Crystal; Space group; System; Theory; Conduction band minimum below the vacuum level [eV]
Tl2Pd3Se4; Fmmm; (110) surface, 10.8 Å film; PBEsol; 4.80